Calculated properties

Formula; Space group; System; Theory; Result; experiment
triclinic HfMg4Ge3O12; P-1; -; DFT (PBEsol); "lowest zone-centre optic mode frequency (negative when imaginary) -65.22 cm⁻¹; orientationally averaged electronic relative permittivity εr,∞ 4.182; long-wavelength refractive index n∞ averaged over polarisation directions 2.045"; -
GePbCSn; Cc; at 5 GPa; r2SCAN+SOC; V/N 21.6 A^3/atom; -
monoclinic TiZr3Ta4Si4; C2/m; -; DFT (PBEsol); bulk modulus 169 GPa; -
tetragonal germanium ditelluride (GeTe2); P42/mnm; -; DFT (PBEsol); N(E) within ~0.2 eV of EF 0.816 states/eV per atom; -
hexagonal BeAgAs; P63/mmc; -; BEEF-vdW; lowest zone-centre optic mode frequency (negative when imaginary) -44.29 cm⁻¹; -
cubic Cu4PdYb; F-43m; -; HSE06 hybrid DFT; calculated energy band gap 0.00 eV; band gap 0 eV (a metal, no gap)
AgAlSiS4; I-4; -; B1WC; calculated lowest direct band-gap energy E_dir 4.269 eV; -
Ba2IrO4; I4/mmm; +0.5% biaxial strain in the (110) plane; SG4; "N(E) within ~0.2 eV of EF 0.526 states/eV per atom; energy relative to the unstrained structure 0.387 meV per atom; mean in-plane stress σ∥ (positive = tensile) 1.016 GPa"; -